Calculated properties

r2SCAN+rVV10 run on lithium tin bromide LiSnBr3 (space group R3c) finished: net magnetic moment μ = 0.00 μB/atom
r2SCAN meta-GGA run on sodium platinum zirconium oxide Na2PtZrO5 (space group Pnma) finished: net magnetic moment μ = 0.00 μB/atom
r2SCAN+rVV10 run on manganese vanadium telluride Mn2VTe5 (space group P-1) finished: average volume per atom = 27.4 A^3/atom
a learned potential, on a structure that the potential relaxed and DFT didn't run on bismuth rhodium sulfide BiRh3S6 (space group P2) finished: volume after relaxation with a machine-learning interatomic potential instead of DFT = 18.34 A^3/atom, MLFF formation energy E_form of the MLFF-optimised structure without DFT re-optimisation = -0.480 eV per atom, MLIP energy above competing phases (MLIP-relaxed structure, no DFT relaxation) = 44 meV/atom
r2SCAN+rVV10 run on (1 1 1)-oriented Cu3AsS4 surface (space group I-42m) finished: surface energy per unit area = 0.54 J m-2
r2SCAN meta-GGA run on Cs-Au compound Cs15Au16 (space group Pmm2) finished: E_form = -0.31 eV per atom
r2SCAN+rVV10 run on gallium niobium molybdenum oxide GaNbMoO7 (space group P3m1) finished: average volume per atom = 14.7 A^3/atom
r2SCAN+DMFT at 600 K, paramagnetic run on AlMo2(BO3)3 (space group P-3) finished: largest unscreened (instantaneous) local moment along one axis within DMFT = 3.02 μ_B, largest dynamically screened local magnetic moment along a single axis in the paramagnetic phase (DMFT) = 2.89 μ_B, paramagnetic DFT+DMFT gap = 2.5 eV
r2SCAN meta-GGA run on tungsten nitride W3N5 (space group Cmcm) finished: average volume per atom = 11.5 A^3/atom
r2SCAN meta-GGA run on W9C (space group Amm2) finished: calculated VBM–CBM gap = 0.00 eV
HSE06+D3 run on indium vanadium telluride InVTe3 (space group P21/m) finished: E_form = -0.52 eV per atom
r2SCAN meta-GGA run on zinc aluminum silicide ZnAl2Si2 (space group P2/c) finished: calculated VBM–CBM gap = 0.00 eV